[HSE06 on r2SCAN geometries] In-Ga-O in the amorphous phase (In:Ga at. ratio 2:1), O atom (bonded to 2 In and 2 Ga; to 3 In and 1 Ga without the defect; 3.49 Å from the defect) at interstitial H (charge +1; as a hydroxyl; nearest metals Ga at 2.4 Å, In at 2.4 Å, Ga at 2.6 Å, Ga at 2.6 Å and In at 2.8 Å) (remark: such values missed their lab check; a learned potential made the glass; includes a lasting rearrangement of the glass): electric quadrupole coupling constant C_Q of the O-17 nucleus = -1.89 MHz
[PBE0-D3(BJ)//ωB97X-D3(BJ)] dissociative electron capture by gaseous SiOF to give SiO + F⁻ (remark: not checked against measurements): thermochemical threshold E_th(0 K) = 0.44 eV
[rev-vdW-DF2] *AlHCl₂ → *AlHCl + *Cl over W(110) (remark: this method missed its lab check): intrinsic activation energy of the surface step, from the adsorbed reactant = 0.01 eV, E_TS relative to the gas-phase reactant = -2.96 eV
[PBEsol] Nb₂B₃ (space group Cmcm), crystal structure from r2SCAN, cell edges c, a, b in order of increasing length: a-axis ρ₀λ figure of merit in the constant-mean-free-path approximation = 11.0 ×10⁻¹⁶ Ω m², resistivity–mean free path product for transport along b, constant-λ approximation = 14.2 ×10⁻¹⁶ Ω m², resistivity–mean free path product for transport along c, constant-λ approximation = 8.47 ×10⁻¹⁶ Ω m², ρ_0λ from the directionally averaged conductivity in the constant-mean-free-path approximation = 10.7 ×10⁻¹⁶ Ω m²
[DD-r2SCAN] B4 zinc monoxide, defect pair of a Li dopant on a Zn site and a Zn monovacancy (Li(Zn)–V(Zn)), minimum-energy configuration at every charge state (remark: not checked against measurements): (−2/−1) charge transition level above the VBM = 1.60 eV, pressure coefficient of ε(-1/-2) − E_V = -8 meV/GPa, shift per unit pressure of the (-1/-2) trap depth measured from the conduction band edge, E_C − E_T = 23 meV/GPa
[scalar-relativistic PBE0] an isolated pair of neutral Cl and Cd atoms, lowest electronic state found, relative to the separate atoms (remark: not checked against measurements): pair interaction energy at an interatomic distance of 1.3 Å = 33.87 eV, pair interaction energy at an interatomic distance of 1.4 Å = 21.88 eV, pair interaction energy at an interatomic distance of 1.5 Å = 13.65 eV, pair interaction energy at an interatomic distance of 1.6 Å = 8.025 eV, pair interaction energy at an interatomic distance of 1.8 Å = 1.701 eV, pair interaction energy at an interatomic distance of 2 Å = -0.967 eV
[r2SCAN+rVV10] GaEt3 adsorbed on hydroxylated rutile SnO2(110), with 4.7 terminal OH and 4.7 bridging OH per nm², adsorbed as the whole molecule, 0.78 per square nanometre (remark: the gap nearly closes, so it's sensitive to the cell and method; at best metastable, as a reacted form is lower in r2SCAN+rVV10): shortest interfacial Ga-O bond, adsorbate Ga to substrate O = 2.14 angstrom, largest change in Ga-C bond length on adsorption = 0.030 angstrom
[r²SCAN] Pca2₁ HfO₂ with In on 12.5% and Nb on 12.5% of the cation sites, at zero stress, single quasirandom Hf₂₄In₄Nb₄O₆₄ supercell without domain walls, tensor axes: 1 long axis, 3 along P (P = 0 in fluorite) (remark: not checked against measurements): second-order elastic constant C11 = 300 GPa, second-order elastic constant C22 = 386 GPa, second-order elastic constant C33 = 381 GPa, second-order elastic constant C23 = 125 GPa, second-order elastic constant C13 = 81 GPa, second-order elastic constant C12 = 116 GPa
[HSE06 on r2SCAN geometries] carborundum (SiC) (space group P6₃mc), Ti_Si at the C-core 30° Shockley partial in the basal plane, 4H polytype, Burgers vector 1/3⟨1-100⟩, line along ⟨11-20⟩, glide plane (0001), core structure: glide set, with its core atoms paired along the line, one defect per 12.3 Å of line (remark: not checked against measurements): thermodynamically stable defect charge state at the core, midgap Fermi level = 0.00 e, ground-state charge of the defect in bulk material away from the dislocation, E_F at the middle of the band gap = 0.00 e, bulk defect level (0/-1) above E_v = 3.00 eV
[ωB97M-V//ωB97X-D3(BJ)] the gas-phase dissociation GaMe2(tBu)⁻ → GaMe2 + tBu⁻ (remark: not checked against measurements; the ion is at best metastable): ΔE of dissociation at 0 K = 2.86 eV
[HSE06] near-interface oxygen vacancy in a-HfO₂/a-InGaZn₄O₇, 0.6 Å into the amorphous InGaZn4O7 from interface 1, total charge +2, reaction: H in the O vacancy + H on a nearby anion → the vacancy + H2 (remark: one path at one site in one model; not checked against measurements): forward reaction barrier = 0.85 eV
[r²SCAN] amorphous Ga-Zn oxide (Ga:Zn = 1:2), Zn atom (neighbours O at 1.90, 1.94 and 1.96 Å; nearest metal Ga at 2.97 Å; 3.85 Å from the defect) at an O vacancy (charge +1; the missing O was bonded to 1 Ga and 3 Zn; nearest metals Ga at 2.0 Å, Zn at 2.1 Å, Zn at 2.3 Å, Zn at 2.4 Å and Zn at 3.5 Å) (remark: not checked against measurements; a learned potential made the glass; the isotropic part lacks core polarization; this form is never the stable one in HSE06): isotropic part of the ⁶⁷Zn hyperfine interaction = 19.1 MHz, ⁶⁷Zn HFC tensor principal value of least magnitude = 18.5 MHz, intermediate-magnitude ⁶⁷Zn A-tensor principal component = 18.8 MHz, ⁶⁷Zn hyperfine principal value (largest in magnitude) = 20.0 MHz
[r2SCAN+rVV10 with PBEsol's Born charges and ε∞] NdInO₃ crystallized in a perovskite lattice, Pnma, relaxed to zero stress, pseudocubic a ≤ b ≤ c, monodomain, T = 0 K, strain held fixed: static relative permittivity ε_r (lowest principal value) = 18.1, second-largest principal static dielectric constant = 21.0, maximum principal static relative permittivity = 23.6
[rev-vdW-DF2] isolated iridium atom adsorbed on the graphene basal plane, adsorbed without reacting with the surface (remark: the same calculation in r2SCAN+rVV10 missed its lab check): adsorption energy relative to the isolated gas-phase atom (positive = exothermic) = 1.52 eV
[RPBE//rev-vdW-DF2] Mo(CH₃)Br₃* dissociation into MoBr₃* and CH₃* on Mo(110) (remark: the path may rise further; only an estimate, as no saddle converged; a reactant or product has no intact minimum; further bonds break past the saddle): intrinsic activation energy of the surface step, from the adsorbed reactant = 0.10 eV
[r2SCAN with semicore states] underdense amorphous InGaZnO₄ of density 5.53 g/cm³, O atom (bonded to 2 In, 1 Ga and 1 Zn at 1.84 to 2.25 Å), melt-quench model no. 2, without defects (remark: such values missed their lab check; a learned potential made the glass): electric quadrupole coupling constant C_Q of the O-17 nucleus = -1.90 MHz
[B2GP-PLYP-D3(BJ)//ωB97X-D3(BJ)] formation of the MoO⁺/NH₂⁻ ion pair in electron collisions with free MoO(NH₂) molecules (remark: not checked against measurements; a ground state's spin is unsure): thermochemical threshold E_th(0 K) = 10.81 eV
[RPBE-D3//r2SCAN+rVV10] hexafluoroacetylacetone (enol) adsorbed on bare Si0.5Ge0.5(100), with buckled dimers (p(2×2)), adsorbed as the whole molecule, 0.82 per square nanometre (remark: the same calculation in r2SCAN+rVV10 missed its lab check; one random arrangement of the alloy): E_slab+ads − E_slab − E_ads,free = -1.68 eV
[ωB97X-D3(BJ)] gaseous SiH2(NCO)⁺, singlet, cation of: dihydrido(isocyanato)silicon: Si–H distance (center to ligand) = 1.464 angstrom, r(Si-N) = 1.611 angstrom, H–Si–H valence angle = 123 degrees, ∠H–Si–N = 119 degrees
[r2SCAN with HSE06 band edges + a polaron self-interaction correction] ScAl7N8 (space group Cm), Na on Sc's site, an ordered alloy (remark: such peaks were too low in GaN): peak photon energy emitted if electron capture by the -1 charge state is radiative = 2.27 eV
[PBE0-D3(BJ)//ωB97X-D3(BJ)] dissociative electron capture by gaseous Nb(SiH₃)Cl₄ to give Nb(SiH₃)Cl₃ + Cl⁻ (remark: not checked against measurements): thermochemical threshold E_th(0 K) = -0.18 eV
[r²SCAN] Si-doped InP (F-43m, 3.1×10²⁰ cm⁻³, 1.56% of P sites substituted), ordered array of charge-neutral dopants, undoped lattice constants from r2SCAN+rVV10 (remark: not checked against measurements): mean normal strain (ε_xx + ε_yy + ε_zz)/3 on freeing the cell = 0.040 %, dopant-induced linear strain normalized to dopant density = 1.32 Å^3, calculated strain-induced band-gap shift (dopant lattice strain only) = -0.007 eV
[rev-vdW-DF2 on r2SCAN+rVV10 geometries] hydrogenated amorphous silicon carbide (a-SiC:H, 42 at.% H, Si₄₀C₄₄H₆₀ cell), one triplet O2 molecule, diffusion bottleneck in a single cell, its center 1.46 Å from the closest atom of the guest-free glass, closest contact d(O–H) = 2.11 Å (remark: not checked against measurements; the glass is a bond-switching model; the search can miss sites where the gas takes an electron or reacts; the gas is partly an ion, which semilocal DFT favours; another electronic state may be lower): permeation energy barrier ΔE_perm (top of the easiest pathway through the glass, with the free gas as zero) = 1.48 eV, percolation barrier for diffusion through the glass, measured from the deepest site = 1.31 eV
[scalar-relativistic r2SCAN] Al + Tc system (two neutral atoms in free space), stationary Tc atom bombarded by Al at the stated lab energy, classical treatment, repulsive wall only, lowest state found (remark: not checked against measurements): nuclear stopping cross section per target atom at a projectile energy of 128 eV = 158 eV Å², nuclear stopping cross section per target atom at a projectile energy of 383 eV = 282 eV Å², nuclear stopping cross section per target atom at a projectile energy of 1276 eV = 459 eV Å², nuclear stopping cross section per target atom at a projectile energy of 3827 eV = 657 eV Å²